Computed values

crystal  space group  system  method  remark  result
additional Cl atom in a-TaN  -  in one cell, at the highest saddle of the easiest endless path, with nearby atoms Ta 2.29, Ta 2.32, N 2.46, N 2.50, N 2.58, Ta 2.63 Å away  r2SCAN  a learned potential made the glass  net Bader charge of the chlorine atom -0.71 e; estimated chlorine partial volume v_Cl 28.6 Å^3; max. host atom displacement (N moves most) 1.90 Å
Heusler Ni$_{2}$ZnGe  -  structure optimized with r2SCAN  r2SCAN + Boltzmann transport with a constant mean free path  this method missed its lab check  low-field ordinary Hall constant at 295 K (positive if hole-like) 0.501 ×10⁻¹⁰ m³/C
cubic GaP  -  N–O defect pair (NP–OP), charge-state-specific ground-state geometry  DD-r2SCAN  not checked against measurements  relaxation volume for q = -1, E$_{F}$ at the VBM -35.2 Å^3; trace of the relaxation volume tensor for q = -1, E$_{F}$ at the CBM -32.3 Å^3; biaxial strain coefficient of the defect formation energy ((001) plane, tensile positive), lowest value over all orientations, charge state -1, Fermi energy at the valence-band edge 168 meV/%; max. slope of formation energy vs. (001) biaxial tensile strain across orientational variants of the defect, q = -1, E$_{F}$ = VBM 335 meV/%; dE_f/dε for uniaxial stress ∥ [110] (ε > 0 in tension, q = -1, E$_{F}$ = E$_{VBM}$, min. over orientations) 18 meV/%; maximum strain derivative of the defect formation energy over orientations, uniaxial tension along [110], charge state -1, Fermi level at the VBM 166 meV/%
the gas-phase reaction Hf(OiPr)4 → Hf(OiPr)3 + OiPr  -  -  a collision-limit estimate on r2SCAN-D4//PBE0-D3(BJ)  not checked against measurements  upper-limit estimate of log10(k$_{∞}$ / s⁻¹) at T = 200 °C -31.5; upper-limit estimate of log10(k$_{∞}$ / s⁻¹) at T = 300 °C -22.3; upper-limit estimate of log10(k$_{∞}$ / s⁻¹) at T = 400 °C -15.9
amorphous mixed oxide of indium, gallium and zinc in the atomic proportions 4:2:3  -  O atom (bonded to 2 In and 1 Ga; 3.71 Å from the defect) at an O vacancy (charge +2; the missing O was bonded to 2 In and 2 Zn; nearest metals Zn at 2.3 Å, In at 2.5 Å, Zn at 2.6 Å, In at 3.1 Å and In at 3.3 Å)  r2SCAN  not checked against measurements; a learned potential made the glass; without the cell's charged background, about 0.2 eV higher per unit of positive charge; with the core hole its sign may differ  initial-state ΔBE(O 1s) vs. the O mean in the defect-free film -0.21 eV; ΔE$_{B}$(O 1s, initial state) with respect to the same site in the defect-free cell 0.18 eV
alpha-Al$_{2}$O$_{3}$  R$\bar{3}$c, rhombohedral  Ge–vacancy defect pair (GeAl–VAl), charge +1, spin 3/2, about C3 symmetry, nucleus: Ge with 6 O at 1.86 to 1.94 Å, part of the defect, 3.82 Å from the atom with the most spin  DD-PBE0 on HSE06 geometries  a state with opposed spins is lower; the ground state is unsure; the isotropic part lacks core polarization  isotropic hyperfine coupling A$_{iso}$ of the ⁷³Ge nucleus 0.26 MHz; anisotropic ⁷³Ge hyperfine coupling constant b (A∥ = a + 2b) -0.03 MHz
amorphous Si$_{3}$N$_{4}$ film surface with NH$_{2}$ and NH site densities of 4.3 and 4.3 nm⁻², respectively  -  reaction N-H* + Ta(NMe2)5 → N-Ta(NMe2)4* + HNMe2 (Ta(NMe2)5 = pentakis(dimethylamido)tantalum), 1.16 nm² supercell  ωB97M-V//r2SCAN+rVV10  not checked against measurements; its edge-sharing tetrahedra may be unusually reactive; one patch of a glass that a learned potential made; the slab has a lower form  E(adsorbed products) − E(separated reactants) -1.44 eV; ΔE$_{rxn}$ (separated reactants → separated products) -0.73 eV; energy of the separated products relative to the separated reactants, with surface annealing -0.88 eV; desorption energy of the gaseous by-product 0.71 eV
single Ir adatom on clean TiN(100)  -  -  r2SCAN+rVV10  this method missed its lab check on barriers  lowest-barrier direction's hop activation energy 0.582 eV
gas-phase dissociation TiEtCl → TiEt + Cl  -  -  PBE0-D3(BJ)//ωB97X-D3(BJ)  not checked against measurements  0 K bond dissociation energy 4.96 eV
zircon-type HfSiO$_{4}$  -  Al dopant on a Si site (AlSi), N↑ − N↓ equivalent to 1 μB at q = 0 and 0 μB at q = -1  DD-r2SCAN  the same atoms are lower as another defect; the carrier changes its orbital on the way; such barriers missed their lab check, and real ones can be far lower  Marcus barrier height for hole trapping at the defect with charge -1 0.00 eV
gaseous SrCl2  -  name: strontium dichloride  PBE0-D3(BJ)//ωB97X-D3(BJ)  not checked against measurements  vertical IP 9.91 eV; AIE 9.10 eV; electron affinity (vertical) 1.01 eV; adiabatic EA 1.14 eV; first VDE of the corresponding monoanion 1.28 eV
Al vacancy on Al-terminated D023 Al3Zr(101)  -  ideal surface with the energetically preferred termination  RPBE  the same calculation in r2SCAN missed its lab check on pure metals' adatoms  E$_{m∥}$, migration barrier in the [010] direction 0.56 eV; ΔE$_{f}$ + ΔE$_{m}$ for diffusive transport along [010], stoichiometric crystal at 300 °C 0.90 eV
clean Si(100)-p(2×2) with buckled dimers  -  etch step SF6(g) → 3 F (each on 1 Si) + SF3 (on 1 Si) (SF6 breaking its S-F bond), 1.18 nm² surface cell  r2SCAN+rVV10  -  ZPE correction to E$_{a}$ (from the adsorbed state) -0.07 eV; ZPE correction to the transition-state energy (vs. separated reactants) -0.07 eV; zero-point correction to the adsorption energy before reaction 0.01 eV; zero-point correction to ΔE$_{r}$, infinitely separated reactants to product -0.14 eV
gaseous WCl5(NCMe)⁻  -  triplet, anion of: (acetonitrile)pentachlorotungsten  B2GP-PLYP-D3(BJ)//ωB97X-D3(BJ)  the singlet is spin-contaminated, so the true gap is probably about twice this  singlet energy relative to the triplet (without ZPE) 0.29 eV
wurtzite AlN with Ca on 8.33% of the cation sites and Ti on 8.33% of the cation sites  -  (0001) film at +3% biaxial strain, one quasi-random Al40Ca4Ti4N48 cell  r2SCAN+rVV10  not checked against measurements  longitudinal wave velocity along the c axis at constant electric displacement 9.29 km s⁻¹
amorphous InGaZnO4 of low density (4.75 g/cm³)  -  O atom (bonded to 1 In, 1 Ga and 2 Zn; 3.26 Å from the defect) at interstitial H (charge +1; as a hydroxyl; nearest metals Zn at 2.3 Å, Zn at 2.4 Å, In at 2.6 Å, Zn at 2.7 Å and Ga at 2.9 Å)  HSE06 on r2SCAN geometries  such values missed their lab check; a learned potential made the glass  oxygen-17 quadrupolar coupling C_Q 3.39 MHz
polar orthorhombic (Pca2_1) ZrO$_{2}$, La on 12.5% of cation sites, Ce on 6.25% of cation sites, compensating O vacancies on 3.12% of O sites  -  zero stress, one Zr$_{26}$La$_{4}$Ce$_{2}$O$_{62}$ special quasirandom structure (SQS)  LDA  not checked against measurements; the polar phase is strongly distorted  a-axis lattice constant 5.227 Å; lattice constant b 5.135 Å; cell length c 5.137 Å
cubic BP  F$\bar{4}$3m, cubic  antimony on a phosphorus site at a coherent twin boundary (CTB) on (111), rotation twin, charge state 0, relative to the same site in the bulk  r2SCAN (VASP)  not checked against measurements  site energy at 1.0 Å from the fault center toward the cation face (hexagonal stacking) -0.127 eV; relative energy of the site in a cubic-stacked layer 1.6 Å from the fault centre towards the anion-terminated face -0.034 eV; E$_{site}$ at d = 3.6 Å from the fault center (cation-face side, cubic layer) 0.005 eV; relative energy of the site in a cubic-stacked layer 4.3 Å from the fault centre towards the anion-terminated face 0.002 eV; relative energy of the site in a cubic-stacked layer 6.9 Å from the fault centre towards the anion-terminated face 0.001 eV
orthorhombic TiSi$_{2}$  Cmcm, orthorhombic  freestanding 0.46-nm-thick (110)-oriented thin film, 8-layer slab, Si-terminated on both sides, outermost Si–Si interlayer spacing 0.40 Å before relaxation  RPBE on rescaled r2SCAN geometries  not checked against measurements  excess energy with respect to bulk at 0 K with diamond-cubic silicon as the reference for surplus atoms 0.605 eV/atom; 0 K surface excess energy per nominal area with a diamond-cubic silicon reservoir for off-stoichiometric atoms 1.53 J/m²
HCOOH* dissociation to HCOO* + H* on O/Mo(110) with 10.7 O atoms/nm²  -  surface cell area 1.12 nm²  r2SCAN+rVV10//rev-vdW-DF2  the same calculation in rev-vdW-DF2 missed its lab check on clean surfaces' barriers; the layer has a lower arrangement that the search missed; counts from the reactant's rearranged layer; the top may be too high, as its layer is in a higher form than the reactant's  change in transition-state energy from the clean surface, with both energies relative to the gas 1.04 eV
rubidium–mercury neutral-atom pair in isolation  -  lowest state identified, atoms colliding head-on, vs. initial relative kinetic energy  scalar-relativistic MP2  not checked against measurements  minimum internuclear distance at a collision energy of 1000 eV 0.719 Å; minimum internuclear distance at a collision energy of 3000 eV 0.523 Å
near-surface H out-diffusion in Cu(111)  -  the most weakly bound atom of an adsorbed layer of 15.8 H atoms/nm² (8 per cell), with the others left on the surface, from its most stable site up to 2.15 Å deep to that on the surface, no tunneling  rev-vdW-DF2 + harmonic transition-state theory  not checked against measurements; metastable, as a structure with another adatom moved lies lower  log₁₀(k/s⁻¹) at 200 °C 11.1; log₁₀(k/s⁻¹) at 300 °C 11.4; log₁₀(k/s⁻¹) at 400 °C 11.6
bare monoclinic HfO2(001)  -  ordered monolayer of the amine C10H6F17N (R-NH2 → RNH2*, R = 1H,1H,2H,2H-perfluorodecyl)  optB88-vdW on rev-vdW-DF2 geometries  this kind of calculation missed its lab check; at one density or more, includes a rearrangement of the surface  packing density with the lowest energy per molecule among 1.9, 2.53 and 3.79 2.53 molecules/nm²
the gas-phase ion-pair formation e⁻ + TeOF3 → TeF3⁺ + O⁻ + e⁻  -  -  CCSD(T)//ωB97X-D3(BJ)  not checked against measurements  minimum energy thermochemically required for the reaction at 0 K 9.91 eV
indium gallium oxide (amorphous, 1 In per 1 Ga)  -  O atom (neighbours Ga at 1.88 Å (which has 4 O), Ga at 2.05 Å (5 O), In at 2.27 Å (6 O), In at 2.44 Å (6 O); 3.56 Å from the defect) at interstitial H (charge -1; as H on metal; nearest metals In at 1.9 Å, In at 2.0 Å, Ga at 2.6 Å, In at 2.9 Å and Ga at 3.4 Å)  r2SCAN ΔSCF  not checked against measurements; a learned potential made the glass; usually not the lowest form at this charge; includes a lasting rearrangement of the glass; without the cell's charged background, about 0.2 eV higher per unit of positive charge  O 1s core-level binding energy shift relative to the O average in the defect-free film 0.17 eV
amorphous mixed oxide of indium, gallium and zinc in the atomic proportions 10:1:1  -  O atom (bonded to 4 In; 3.25 Å from the defect) at an O vacancy holding one H (charge -1; as H on metal; the missing O was bonded to 4 In; nearest metals In at 1.7 Å, In at 1.9 Å, In at 2.2 Å, In at 3.1 Å and In at 3.7 Å)  HSE06 on r2SCAN geometries  such values missed their lab check; a learned potential made the glass; it may ionize in a larger cell; metals trap two of the electrons, and in HSE06 such forms are almost never as stable as charge +1  oxygen-17 quadrupolar coupling C_Q -2.07 MHz
the reaction Al(N(CH3)3)* → Al* + N(CH3)3* on W(110)  -  -  RPBE//rev-vdW-DF2  the barrier may be too low, as DFT didn't follow the whole path  reaction barrier measured from the adsorbed reactant 1.14 eV
the reaction Ru(cymene)(chd)* → Ru(cyclo[C(CH(CH3)2)CHCHC(CH2)CHCH])(chd)* + H* on Ru(0001) precovered with 5.0 H per nm²  -  1.59 nm² cell, chd: 1,3-cyclohexadiene, cymene: p-cymene  r2SCAN+rVV10//rev-vdW-DF2  the same calculation in rev-vdW-DF2 missed its lab check on clean surfaces' barriers; the search may have missed a lower arrangement of the layer; any barrier to entering the layer is left out  apparent activation energy relative to the gas-phase reactant -1.85 eV
gaseous InCl(NH3)  -  name: amminechloroindium  ωB97X-D3(BJ)  -  d(In–Cl) 2.462 Å; d(In–N) 2.706 Å; Cl–In–N angle 78 deg
near-interface V_O in a HfO$_{2}$/SiO$_{2}$/Si(001) heterostructure  -  0.2 Å into the Si from interface 4, the lower (001) face of Si against SiO2, at a site bonded to 2 Si  HSE06  one site in one model; one charge is only metastable; this method missed its lab check; includes rebonding  mass-weighted displacement ΔQ between charge states 0 and -2 12.6 amu^½ Å
amorphous In-Ga oxide (In:Ga = 1:5)  -  Ga atom (bonded to 5 O at 1.89 to 2.10 Å), defect-free, quenched sample 1  LAK on r2SCAN geometries  such values missed their lab check; a learned potential made the glass  C_Q(⁷¹Ga) 11.3 MHz
wurtzite-structure AlN containing 8.33 at.% zinc and 8.33 at.% zirconium relative to total cations  -  (0001) film, ε$_{xx}$ = ε$_{yy}$ = +3%, single SQS cell (Al$_{40}$Zn$_{4}$Zr$_{4}$N$_{48}$)  r2SCAN+rVV10  this method missed its lab check  high-frequency dielectric constant perpendicular to the c axis 4.77; ion-clamped dielectric constant parallel to c 5.02